Simulation summary

- SnSiO₄ (#65), (010) surface, 6.5 Å thick film: PBE mean distance to the nearest neighbour 1.862 Å, distance between the film's outermost nuclei 5.848 Å, shortest distance between two atoms 1.744 Å
- TaNbSeSTe2, sheet: PBE mean distance to the nearest neighbour 2.589 Å, height between the outermost atoms 4.024 Å, lattice constant a 6.996 Å, lattice constant b 7.043 Å, mean distance from Se to its 3 nearest neighbours 2.607 Å, mean distance from S to its 3 nearest neighbours 2.448 Å
- In₄GaPAs₄ (#160), (112̄0) surface, 6.3 Å thick film: PBEsol mean distance to the nearest neighbour 2.543 Å, distance between the film's outermost nuclei 4.858 Å, shortest distance between two atoms 2.314 Å
- MgAl₅, (010) thin film, slab thickness ca. 7 Å, Miller indices {110} in the underlying cubic lattice, In substitution at the outermost Al positions: PBEsol mean distance to the nearest neighbour 2.835 Å, height between the outermost atoms 6.526 Å, distance from a replaced site to the nearest atom of the rest of the film 2.785 Å